First-principles data

| crystal | symmetry | case | method | result |
|---|---|---|---|---|
| Sn2Si3Ge5 | I-4m2 | - | SevenNet-l3i5 (machine-learned potential) | G_VRH 26.44 GPa; Hill-averaged Young's modulus 70.02 GPa; elastic stiffness c11 107.9 GPa; elastic stiffness c12 45.33 GPa; elastic stiffness c13 50.45 GPa; elastic stiffness c33 90.64 GPa |
| AlLa₂O₆Sc | R-3, #148 | biaxially strained by +2% in the (0001) plane | PBEsol | unit cell dimension a 5.667 Å; cell length c 13.19 Å; ρ 6.053 g/cm³; mean nearest-neighbour (NN) spacing 2.048 Å; minimum distance from La to its nearest neighbors 2.424 Å; first-shell La bond distance (max.) 2.424 Å |